crystal	space group	system	functional	remark	ΔE$_{sub}$ [eV]
Ir$_{5}$Al	#65	point defect Ag$_\text{Ir}$ (site 1 of 3), substituted fraction x = 1/30	DFT-PBEsol	-	1.15
Mn$_{2}$Pd$_{6}$Sn	#2	point defect Mo$_\text{Mn}$, substituted fraction x = 1/8	PET-OMat-S (machine-learned potential)	-	0.56
Nb$_{6}$VAl	#200	point defect Hf$_\text{V}$, substituted fraction x = 1/4	DFT-HSE06	-	0.28
RuIr$_{6}$Ga	#123	point defect Zn$_\text{Ga}$, substituted fraction x = 1/4	r2SCAN+SOC	doubtful: it includes the strain energy of another functional's geometry	0.37
MgIrZn$_{2}$	#139	point defect Rh$_\text{Ir}$, substituted fraction x = 1/9	DFT-HSE06	-	-0.46
Hf4C2AsTe	P-6m2	Ti substituting for Hf (site 1 of 2), 1 in 16	r2SCAN+SOC	doubtful: it includes the strain energy of another functional's geometry	0.29
ordered YTe$_{0.5}$S$_{0.5}$	#160	point defect P$_\text{Te}$, substituted fraction x = 1/13	OFR2	doubtful: it includes the strain energy of another functional's geometry	0.08
BaIrRhB$_{2}$	#119	point defect S$_\text{B}$, substituted fraction x = 1/10	DFT-HSE06	-	-0.33
L12 TiRh$_{3}$	-	point defect Mo$_\text{Rh}$, substituted fraction x = 1/24	DFT-PBEsol	-	0.91
CaNiF6	R-3	Cl substituting for F, 1 in 24	vdW-DF-cx	doubtful: it includes the strain energy of another functional's geometry	1.73
SrAgIn	#157	point defect Au$_\text{Ag}$ (next to 3 In and 6 Sr), substituted fraction x = 1/9	DFT-PBEsol	-	-0.85
Zr$_{2}$Sn$_{3}$S$_{5}$Se$_{5}$	#156	point defect As$_\text{Se}$ (site 5 of 5), substituted fraction x = 1/15	DFT (LDA)	doubtful: it includes the strain energy of another functional's geometry	2.02
D022 TaPd$_{3}$	#139	point defect Ti$_\text{Ta}$, substituted fraction x = 1/9	DFT-PBEsol	-	-0.59
Nb$_{5}$Si$_{3}$	#69	point defect In$_\text{Si}$ (site 3 of 3), substituted fraction x = 1/12	DFT-PBEsol	-	3.15
Rh$_{7}$Ga	#225	point defect Al$_\text{Ga}$, substituted fraction x = 1/4	PET-OMAD-S (machine-learned potential)	-	-0.77
ScZrRuFe	#216	point defect Ta$_\text{Zr}$, substituted fraction x = 1/8	DFT-PBEsol	doubtful	-0.19
Ga$_{2}$Te$_{5}$	#87	point defect Sc$_\text{Ga}$, substituted fraction x = 1/8	DFT-HSE06	doubtful: it includes the strain energy of another functional's geometry	-1.71
hexagonal Ga$_{2}$S$_{3}$	#169	point defect C$_\text{S}$ (site 3 of 3), substituted fraction x = 1/18	DFT-HSE06	doubtful: it includes the strain energy of another functional's geometry	5.05
Co$_{2}$AgCu	#139	point defect Au$_\text{Cu}$, substituted fraction x = 1/9	DFT-r2SCAN	doubtful: it includes the strain energy of another functional's geometry	0.18
Sc$_{2}$C	#164	point defect Li$_\text{Sc}$, substituted fraction x = 1/18	vdW-DF2	-	0.96
Sc3Fe2Co7	R-3m	Cu substituting for Fe, 1 in 6	SOGGA	doubtful: it includes the strain energy of another functional's geometry	0.26
Nb$_{4}$CoP	#124	point defect As$_\text{P}$, substituted fraction x = 1/4	AM05	doubtful: it includes the strain energy of another functional's geometry	1.05
ZrSeTe	#8	point defect Sb$_\text{Te}$ (site 1 of 4), substituted fraction x = 1/12	r2SCAN+D3(BJ)	-	1.64
Ca$_{2}$MgCu$_{3}$As$_{4}$	#115	point defect Au$_\text{Cu}$ (4-fold site), substituted fraction x = 1/12	DFT-HSE06	-	0.00
stibnite (Sb$_{2}$S$_{3}$)	-	point defect As$_\text{S}$ (2-fold site), substituted fraction x = 1/24	DFT (LDA)	doubtful: it includes the strain energy of another functional's geometry	1.83
PtNi5Sn2	I4/mmm	Pb substituting for Sn, 1 in 8	SOGGA	doubtful: it includes the strain energy of another functional's geometry	1.46
Cu$_{6}$Zn	#148	point defect Cd$_\text{Zn}$, substituted fraction x = 1/4	DFT-r2SCAN	-	0.73
SrMg$_{6}$Ag$_{2}$	#123	point defect Y$_\text{Sr}$, substituted fraction x = 1/4	DFT (LDA)	doubtful: it includes the strain energy of another functional's geometry	0.37
Cu$_{3}$SbS$_{4}$	#31	point defect Pd$_\text{Sb}$, substituted fraction x = 1/4	DFT-HSE06	doubtful: it includes the strain energy of another functional's geometry	1.98
Y$_{4}$CNSe$_{2}$	#10	point defect B$_\text{N}$, substituted fraction x = 1/4	DFT (LDA)	doubtful: it includes the strain energy of another functional's geometry	4.00
monoclinic LaVO$_{4}$	-	point defect P$_\text{O}$ (site 2 of 4), substituted fraction x = 1/16	DFT-PBEsol	-	6.19
TlTaF$_{6}$	#225	point defect Hf$_\text{Ta}$, substituted fraction x = 1/4	TM	doubtful: it includes the strain energy of another functional's geometry	0.25